With HSE06 on r²SCAN geometries, we obtain for a Zn atom (bonded to 3 O; to 4 O without the defect; 1.90 Å from the defect) at an O vacancy holding one H (charge -1; as H on metal; the missing O was bonded to 1 Ga and 2 Zn; nearest metals In at 1.6 Å, In at 1.8 Å, Zn at 1.9 Å, Zn at 3.5 Å and In at 3.6 Å) in a-In–Ga–Zn–O with cation ratio In:Ga:Zn = 5:1:3 (remark: such values missed their lab check; a learned potential made the glass; it may ionize in a larger cell; metals trap two of the electrons, and in HSE06 such forms are almost never as stable as charge +1) a ⁶⁷Zn quadrupole coupling constant (C_Q) of 43.0 MHz.
With HSE06 on r²SCAN geometries, we obtain for a Zn atom (bonded to 4 O; 2.36 Å from the defect) at interstitial H (charge -1; as a hydroxyl; nearest metals Zn at 2.4 Å, Ga at 2.4 Å, Ga at 2.5 Å, Ga at 2.6 Å and In at 2.7 Å) in low-density amorphous InGaZnO4 (5.53 g/cm³) (remark: such values missed their lab check; a learned potential made the glass; metals trap two of the electrons, and in HSE06 such forms are almost never as stable as charge +1; includes a lasting rearrangement of the glass) a ⁶⁷Zn quadrupole coupling constant (C_Q) of 15.8 MHz.
Calculations on a Zn atom (bonded to 4 O at 1.92 to 2.05 Å) in a-In–Ga–Zn–O with cation ratio In:Ga:Zn = 1:1:2 (quenched, defect-free, sample ID 5) with HSE06 on r²SCAN geometries (remark: such values missed their lab check; a learned potential made the glass) yield a ⁶⁷Zn quadrupole coupling constant (C_Q) of -21.1 MHz.
Calculations on a Zn atom (bonded to 4 O; 3.42 Å from the defect) at interstitial H (charge -1; as a hydroxyl; nearest metals In at 2.4 Å, In at 2.5 Å, Ga at 2.9 Å, Ga at 2.9 Å and In at 3.1 Å) in a-In–Ga–Zn–O with cation ratio In:Ga:Zn = 4:2:3 with HSE06 on r²SCAN geometries (remark: such values missed their lab check; a learned potential made the glass; it may ionize in a larger cell; metals trap two of the electrons, and in HSE06 such forms are almost never as stable as charge +1; includes a lasting rearrangement of the glass; the sign means little, as η is near 1) yield a ⁶⁷Zn quadrupole coupling constant (C_Q) of -26.9 MHz.
With LAK on r²SCAN geometries, we obtain for a Zn atom (bonded to 4 O at 1.95 to 2.01 Å) in amorphous indium-zinc oxide (1:5 In:Zn) (quenched, defect-free, sample ID 2) (remark: such values missed their lab check; a learned potential made the glass; the sign means little, as η is near 1) a ⁶⁷Zn quadrupole coupling constant (C_Q) of -17.8 MHz.
With HSE06 on r²SCAN geometries, we obtain for a Zn atom (neighbours O at 1.89, 1.90, 2.11 and 2.26 Å; nearest metal Zn at 2.85 Å; 3.63 Å from the defect) at interstitial H (charge +1; as a hydroxyl; nearest metals Zn at 2.1 Å, Zn at 2.4 Å, In at 2.6 Å, In at 2.7 Å and Zn at 2.7 Å) in amorphous In-Zn oxide (In:Zn = 1:3) (remark: such values missed their lab check; a learned potential made the glass; includes a lasting rearrangement of the glass; the sign means little, as η is near 1) a ⁶⁷Zn quadrupole coupling constant (C_Q) of -40.2 MHz and a η (EFG) of 0.95.
Calculations on a Zn atom (bonded to 4 O; 3.71 Å from the defect) at an O vacancy holding one H (charge +1; as H on metal; the missing O was bonded to 1 In, 1 Ga and 2 Zn; nearest metals Ga at 1.7 Å, In at 2.2 Å, Zn at 2.9 Å, Zn at 3.0 Å and Zn at 3.0 Å) in amorphous In-Ga-Zn oxide (In:Ga:Zn = 3:1:2) with LAK on r²SCAN geometries (remark: such values missed their lab check; a learned potential made the glass; includes a lasting rearrangement of the glass) yield a ⁶⁷Zn quadrupole coupling constant (C_Q) of -23.4 MHz.
With LAK on r²SCAN geometries, we obtain for a Zn atom (bonded to 4 O; to 5 O without the defect; 3.08 Å from the defect) at an O vacancy (charge +2; the missing O was bonded to 2 Ga and 1 Zn; nearest metals Zn at 2.1 Å, Ga at 2.3 Å, Ga at 2.8 Å, Zn at 3.1 Å and In at 3.1 Å) in a-In–Ga–Zn–O with cation ratio In:Ga:Zn = 2:1:2 (remark: such values missed their lab check; a learned potential made the glass; the sign means little, as η is near 1) a ⁶⁷Zn quadrupole coupling constant (C_Q) of 26.4 MHz.